Simulation summary

Sn at the Ru/TiN coincidence phase boundary, (0001) plane of Ru against the Ti-terminated (111) plane of TiN, solute occupying the most compressed Ru site, one per 1.01 nm², surface cells matched 16:13, rotated by 13.9°, TiN strained 0.3% and 0.3%
functional: r2SCAN
remark: not checked against measurements; an idealized interface, with no sites tried inside the TiN
E_seg relative to a substitutional site in bulk Ru (negative if bound): -0.06 eV

Si-Si bond-breaking attack of OH⁻(aq) on the SiH2(SiH3)-SiH3 cluster model of silicon, 2 additional explicit H₂O, etchant at 1 mol L⁻¹, associative reaction path
functional: ωB97M-V/SMD//B3LYP-D4
remark: this method missed its lab check
ΔGPC relative to isolated reactants (T = 25 °C): -77.3 kJ mol⁻¹

initially clean Au(111) after adsorption of 10.3 F atoms per nm², 0.87 nm² surface cell
functional: r2SCAN+rVV10
remark: a rebuilt layer, which a real surface needn't reach; from a provisional projection
pre-modification mean ICOHP of the Au-Au back bonds that survive, at surface Au that becomes bonded to 1 added F: -0.67 eV
average back-bond ICOHP to Au after surface modification (unbroken bonds, surface Au with 1 added F): -0.66 eV

bixbyite indium(III) oxide (space group Ia-3), substitutional Pb on the In site, indium site of C2 point symmetry, charge q = +1, scattering from mobile carriers omitted
functional: r2SCAN + T-matrix and Boltzmann transport
remark: this method missed its lab check on dopants that give free carriers; the defect's scattering is probably a little low
defect concentration nd that lowers κL by 10% at 300 K: 1.3e+20 per cm³

fifth transition state in the aqueous cleavage of the Si-N bond of SiF2-NH in the ring SiF2NH(SiH2NH)3 (a cluster model of silicon nitride) by water (helped by H3PO4), 3 further explicit waters, etchant at 1 mol/L, associative path; at this point: 2 H transfers
functional: ωB97M-V/SMD//B3LYP-D4
Wiberg bond index (WBI) for the Si-N bond to the departing group: 0.48
IAO-derived charge of the silicon center: 1.85 e
q_IAO(leaving N): -0.94 e

ferroelectric orthorhombic hafnia, substitutional F on the O site adjacent to substitutional C on the O site, charge 0, spin 1/2, on the O site with 3 Hf at a mean 2.10 Å and the O site with 4 Hf at a mean 2.18 Å, about C1 symmetry, nucleus: Hf with 6 O at 2.04 to 2.29 Å and 1 C at 2.23 Å, 2.23 Å from the atom with the most spin
functional: r2SCAN on HSE06 geometries
remark: this charge is never the stable one; the electron may be partly the host's own
net unpaired spin inside the atomic Voronoi polyhedron: 0.050 electrons

Pt in place of one Ru atom 0.3 Å below the Ru(10-11) surface
functional: RPBE on rescaled rev-vdW-DF2 geometries
remark: the same calculation in rev-vdW-DF2 missed its lab check on pure metals
E_sub (Pt replacing Ru, solid Pt and Ru as references): -0.74 eV
E_seg (vs. equivalent site 4.4 Å deep, negative when this site is preferred): -0.72 eV

gaseous Mo(Me-amd)2, name: bis(N,N'-dimethylacetamidinato)molybdenum
functional: G0W0@ωB97X-D3(BJ)//ωB97X-D3(BJ)
remark: not checked against measurements
ionisation energy of occupied level 19, counted from the highest, degenerate levels grouped: 14.4 eV
ionisation energy of occupied level 20, counted from the highest, degenerate levels grouped: 15.3 eV
ionisation energy of occupied level 21, counted from the highest, degenerate levels grouped: 15.7 eV
ionisation energy of occupied level 22, counted from the highest, degenerate levels grouped: 15.9 eV
ionisation energy of occupied level 23, counted from the highest, degenerate levels grouped: 16.9 eV
ionisation energy of occupied level 24, counted from the highest, degenerate levels grouped: 20.8 eV

a-SiO2 (4.1 OH/nm²), band of the bend of OH bonded to Si (mixed with the motion of the slab's own bonds; one mode per cell) at the reacting site after the step O-H* + (O)2HfCl2* → (O)3HfCl* + HCl (earlier: HfCl4 binds at O-H and loses Cl as HCl, then the grafted group loses Cl as HCl to another O-H), cell area 1.5 nm²
functional: PBEsol
remark: such values missed their lab check in r2SCAN+rVV10; one small patch, and a learned potential made the glass; the product may have lower forms; less sure, as it couples to atoms that were held
ω_harm: 819 cm^-1

amorphous indium gallium zinc oxide with an atomic ratio of In:Ga:Zn = 3:1:1, O atom (bonded to 2 In and 1 Ga; 2.75 Å from the defect) at an O vacancy with one H 3.6 Å away (charge -1; as H on metal; the missing O was bonded to 3 In; the metals nearest to the vacant site are Ga at 1.7 Å, In at 1.7 Å, In at 2.3 Å, In at 3.1 Å and In at 3.1 Å)
functional: HSE06 on r2SCAN geometries
remark: such values missed their lab check; a learned potential made the glass; it may ionize in a larger cell; metals trap two of the electrons, and in HSE06 such forms are almost never as stable as charge +1
¹⁷O quadrupolar coupling constant C_Q: 5.29 MHz

Ti2CN (space group I4_1/amd), Be diffusion via vacancies, ordered-alloy cell, substitutional defect at Ti as a complex with a Ti monovacancy
functional: optB86b-vdW on r2SCAN geometries
remark: the same calculation in r2SCAN missed its lab check
Q at fixed vacancy concentration: 3.46 eV

SiHBr2(ads) → SiHBr(ads) + Br(ads) on the W(110) surface
functional: RPBE//rev-vdW-DF2
activation energy from the adsorbed reactant: 0.01 eV

interfacial Br in the Cu(111)/N-TiN(111) coincidence interface (N-terminated TiN), most favorable segregation site, 1 solute per 0.66 nm², supercell with 4:3 surface cells, rotation angle 30°, in-plane strains in TiN of -2.4% and -2.4%
functional: r2SCAN
remark: an idealized interface, with no sites tried inside the TiN
solute-to-nearest-Cu distance for the Br solute: 2.38 Å
solute-to-nearest-N distance for the Br solute: 2.70 Å
Bader charge of the Br solute: -0.40 e
Br solute Voronoi volume: 12.6 Å3

the reaction H2* + Cl* → HCl* + H* on Si-terminated C54-TiSi2(111) precovered with 10.3 Cl per nm², 1.36 nm² cell
functional: harmonic transition-state theory on RPBE//rev-vdW-DF2
remark: the surface itself rearranges; the layer rearranges into a lower form than its reference; an adsorbed state may be short-lived; the layer has a lower arrangement that the search missed; the barrier may be far too high, as the path may not begin at the reactant's lowest pose; may include a further rebuilding of the surface; a lower path, on which other bonds change too, may exist
log10 of the site-normalized forward rate constant in s⁻¹ at unit coverages, 200 °C: -9.1
log10 of the site-normalized forward rate constant in s⁻¹ at unit coverages, 300 °C: -5.9
log10 of the site-normalized forward rate constant in s⁻¹ at unit coverages, 400 °C: -3.6
log10 of the reverse rate constant in s⁻¹ at 300 °C, per site at unit coverages: -5.6

carbon (C) (space group Fd-3m), Ge substitutional, charge-neutral
functional: PBEsol (partly with r2SCAN force constants) + T-matrix
remark: not checked against measurements
lowest phonon scattering resonance frequency (sharp or broad) from phase-shift analysis: 8.6 THz

a-InZnO (In:Zn = 1:5), O atom (of a hydroxyl; neighbours Zn at 1.97 Å (which has 4 O), Zn at 2.01 Å (4 O), Zn at 2.02 Å (4 O); H at 1.032 Å; 1.03 Å from the defect) at interstitial H (charge +1; as a hydroxyl; nearest metals Zn at 2.3 Å, Zn at 2.3 Å, Zn at 2.6 Å, Zn at 2.6 Å and Zn at 2.7 Å)
functional: r2SCAN ΔSCF
remark: a learned potential made the glass; without the cell's charged background, about 0.2 eV higher per unit of positive charge
O 1s chemical shift in binding energy, referenced to the average of all O sites in the defect-free film: 1.01 eV

thermal ALD of Ni on Ni(111) from Ni(CH2CHCH2)2, then O2, then NH3, doses: 10 Pa for 2 s then 100 Pa for 10 s then 100 Pa for 10 s, with 5 s purges
functional: a mean-field microkinetic model on rev-vdW-DF2 (worse than guessing on published processes)
remark: this model missed its lab check; may miss an oxide, with no Hubbard U; the model has no sink for the precursor's carbon, so any that stays limits growth; saturation is unsure, as dense layers rebuild the surface; no growth of Ni, with solid C favoured; that may be false, as this functional puts deposition too far uphill
net Ni loading per cycle at T = 100 °C: 0.00 atoms/nm²

boron nitride (BN) (space group F-43m), antisite B on the N sublattice, charge +1, spin 1/2, about Cs symmetry, nucleus: N with 4 B at 1.52 to 1.58 Å, 2.64 Å from the atom with the most spin, mean of 2 alike
functional: PBEsol on HSE06 geometries
remark: the ground state is unsure
isotropic ¹⁴N hfcc: 2.58 MHz
nitrogen-14 anisotropic hyperfine parameter (A∥ − a)/2: 2.54 MHz
net unpaired spin inside the atomic Voronoi polyhedron: 0.038 electrons

gas-phase dissociation VH(vinyl)3⁺ (rearranged) → VH(vinyl)2⁺ (rearranged) + C2H3
functional: ωB97M-V//ωB97X-D3(BJ)
remark: not checked against measurements; unsure, as CCSD(T) disagrees
dissociation energy (T = 0 K): 3.61 eV

Si(100)-(2×1) with the dangling bond of each dimer atom saturated by H, band of the bend of CH bonded to two C (mixed with the C-C stretch of CH bonded to two C; bend of CH bonded to two C and Si; the 4th highest in wavenumber of 7 such; one mode per cell) at the reacting site after the step Si-H* + CoCp2 → Si-C5H5* + CoH(C5H5), cell area 1.2 nm²
functional: r2SCAN+rVV10
remark: not checked against measurements; the product may have lower forms
integrated IR absorption intensity per cell, polarised along the surface normal: 1.9 km/mol

gas-phase reaction Ru(dmbd)(CO)2 + SiH3NHSiH3 → RuH(N(SiH3)2)(dmbd)(CO)2, second reactant: a molecular model of an imide bridge; surface modeled: silicon nitride; dmbd: 2,3-dimethylbutadiene
functional: ωB97X-D3(BJ)
remark: the new group bends back onto the metal, which a surface may not allow; an atom bridges the metal and another atom in the product
product Mayer bond order for the newly created Ru–N bond: 0.40

aqueous cleavage of the Si-Sb bond of SiF3-SbH2 (a cluster model of antimony-doped silicon) by water, pure water, 3 explicit water molecules added, via the associative pathway
functional: ωB97M-V/C-PCM//B3LYP-D4
remark: this method missed its lab check
ΔGPC relative to isolated reactants (T = 25 °C): -56.9 kJ mol⁻¹

Rh(EtCp)(cod) adsorbed on Rh(211) precovered with 7.9 O per nm², 1.78 nm² cell, cod: 1,5-cyclooctadiene
functional: RPBE//rev-vdW-DF2
remark: the same calculation in rev-vdW-DF2 missed its lab check on clean surfaces; an adsorbate's ring lies on the surface, and has nearly left its metal; an adsorbed state may be short-lived; the clean surface was searched harder than the layer; it binds differently on the clean surface
adsorption energy penalty vs. the clean surface (positive = weaker binding): -0.11 eV

V_O near the a-SiO2/β-Ga2O3(010) interface, z = 5.8 Å into a-SiO2 (z = 0 at interface 1), bonding neighbors: 2 Si
functional: r2SCAN
remark: one site in one model; includes a wider rearrangement of the stack; not converged with the cell's size; the same calculation in HSE06 missed its lab check
thermodynamic transition level ε(+2/0) relative to the β-Ga2O3 VBM: 1.62 eV

a-InGaO (In:Ga = 2:1), O atom (bonded to 2 In and 1 Ga; 3.70 Å from the defect) at interstitial H (charge +1; as a hydroxyl; nearest metals In at 2.5 Å, Ga at 2.6 Å, In at 2.6 Å, Ga at 2.8 Å and In at 2.8 Å)
functional: r2SCAN
remark: such values missed their lab check; a learned potential made the glass
¹⁷O quadrupolar coupling constant C_Q: 5.43 MHz
asymmetry parameter η of the electric field gradient tensor: 0.37

the reaction CH2C(CH2)NH2* → CH2C(CH2)NH* + H* on Al/Cu-terminated η2-CuAl(001) (axes b < c < a)
functional: harmonic transition-state theory on optB88-vdW//rev-vdW-DF2
remark: the same calculation in rev-vdW-DF2 missed its lab check on barriers
log10 of the rate constant of the forward reaction in s⁻¹ at 200 °C: 2.6
log10 of the rate constant of the forward reaction in s⁻¹ at 300 °C: 4.3
log10 of the rate constant of the forward reaction in s⁻¹ at 400 °C: 5.6
log10 of the reverse rate constant in s⁻¹ at 300 °C, per site at unit coverages: -0.7

InGaZnO4 in the amorphous state, Ga atom (neighbours O at 1.86, 1.87, 1.91 and 2.19 Å; H at 1.66 Å; nearest metal Zn at 3.03 Å; 1.66 Å from the defect) at an O vacancy holding one H (charge -1; as H on metal; the missing O was bonded to 2 In and 1 Zn; nearest metals In at 1.8 Å, In at 1.9 Å, Zn at 2.2 Å, Ga at 2.8 Å and Ga at 3.0 Å)
functional: HSE06 on r2SCAN geometries
remark: such values missed their lab check; a learned potential made the glass; the structure isn't a minimum in HSE06; it may ionize in a larger cell; metals trap two of the electrons, and in HSE06 such forms are almost never as stable as charge +1; the sign means little, as η is near 1
⁷¹Ga C_Q: 10.5 MHz
asymmetry parameter η of the electric field gradient tensor: 0.97

amorphous In-Ga-Zn oxide (In:Ga:Zn = 1:3:6), Zn atom (bonded to 4 O; to 3 O without the defect; 2.56 Å from the defect) at interstitial H (charge -1; as a hydroxyl; nearest metals Zn at 2.6 Å, Zn at 2.6 Å, Zn at 2.6 Å, Ga at 2.7 Å and Zn at 2.7 Å)
functional: LAK on r2SCAN geometries
remark: such values missed their lab check; a learned potential made the glass; metals trap two of the electrons, and in HSE06 such forms are almost never as stable as charge +1; includes a lasting rearrangement of the glass
C_Q (e²qQ/h) of ⁶⁷Zn: 18.8 MHz

Sn_Si near the Si4O5N2/Si(001) interface, distance to interface 2 = 1.2 Å, in a-Si4O5N2, nearest neighbors 1 × N, 3 × O
functional: r2SCAN
remark: one site in one model; shallow levels aren't counted; includes a wider rearrangement of the stack
thermodynamically stable charge state across the entire band gap of Si: 0.00 e

beryllium selenide (BeSe) (space group F-43m), tensile axis ∥ [100], all other σij = 0
functional: r2SCAN
remark: past the first instability in r2SCAN
Be-Se bond length (most elongated bond of this type) under a tensile strain of 30%: 2.431 Å
Be-Se bond length (most elongated bond of this type) under a tensile strain of 32.5%: 2.453 Å
Be-Se bond length (most elongated bond of this type) under a tensile strain of 35%: 2.476 Å
Be-Se bond length (most elongated bond of this type) under a tensile strain of 37.5%: 2.500 Å
Be-Se bond length (most elongated bond of this type) under a tensile strain of 40%: 2.525 Å
Be-Se bond length (most elongated bond of this type) under a tensile strain of 42.5%: 2.550 Å

added Ge atom in a-TiSi, relaxation started from the biggest holes in the network, averaged over sites
functional: RPBE on r2SCAN geometries
remark: the same calculation in r2SCAN missed its lab check; a learned potential made the glass; single hops understate the barrier to diffusion
minimum single-hop barrier: 1.11 eV
E_sol at the TS of the minimum-barrier hop (vs. bulk Ge): 1.63 eV

iridium oxide (IrO2) (space group P4_2/mnm), migration of the Ar interstitial
functional: PBEsol on rescaled r2SCAN geometries
remark: not checked against measurements; the small cell strains the saddle, raising its energy
activation barrier for 3D migration neglecting zero-point vibrational energy: 2.76 eV
migration energy Em for three-dimensional diffusion including r2SCAN ZPE: 2.75 eV